First-principles data

m-zirconium dioxide, hydrogen-niobium pair (H$_{\mathrm{i}}$–Nb$_{\mathrm{Zr}}$), charge state 0, C1 symmetry
functional: r²SCAN
d(H–Nb) at the defect: 1.715 Å
total spin moment m$_{spin}$: 0 μ_B